With transition-state theory on ωB97M-V//r2SCAN+rVV10, we obtain for the reaction O-H* + Hf(MeCp)2Me2 → O-Hf(MeCp)2Me* + CH4 (Hf(MeCp)2Me2 = dimethylbis(methylcyclopentadienyl)hafnium) at a full inhibitor layer of (dimethylamino)trimethylsilane (bound by SiMe3(NMe2) + H* → SiC3H9* + C2H7N; 2.5 per nm²), less one molecule per cell, on amorphous HfO2 with 6.7 OH per nm² (1.19 nm² cell, gas at 10 Pa) (remark: not checked against measurements; one patch of a glass that a learned potential made; other bonds change too; with estimated vibrations) a log10 of the site-normalised net rate (s⁻¹) at 150 °C, parallel reactions not considered of -6.1, a log10 of the site-normalised net rate (s⁻¹) at 250 °C, parallel reactions not considered of -5.4 and a log10 of the site-normalised net rate (s⁻¹) at 350 °C, parallel reactions not considered of -5.0.
Calculations on the reaction [C11H19O2]* + MoO2Cl2 → Cl* + [C11H19O2]MoO2Cl at a full inhibitor layer of 2,2,6,6-tetramethyl-3,5-heptanedione (enol) (bound by Hthd + NH2* → C11H19O2* + NH3; 1.7 per nm²), less one molecule per cell, on a-Si₃N₄ with 4.3 NH₂/nm² and 4.3 NH/nm² (1.16 nm² cell, gas at 10 Pa) with transition-state theory on r2SCAN+rVV10 (remark: not checked against measurements; its edge-sharing tetrahedra may be unusually reactive; one patch of a glass that a learned potential made; the reference layer relaxed to a lower form; the slab has a lower form; with estimated vibrations) yield a log10 of the site-normalised net rate (s⁻¹) at 250 °C, parallel reactions not considered of -17.4, a log10 of the site-normalised net rate (s⁻¹) at 400 °C, parallel reactions not considered of -13.6 and a log10 of the site-normalised net rate (s⁻¹) at 550 °C, parallel reactions not considered of -11.2.